Simulation summary

crystal; space group; system; method; cleavage energy E_cl [J m-2]
monoclinic ordered Hf₀.₄Zr₀.₆Se₂; C2/m, No. 12; 2D slab, 1-layer slab; r²SCAN+D3(BJ)-ATM; 0.29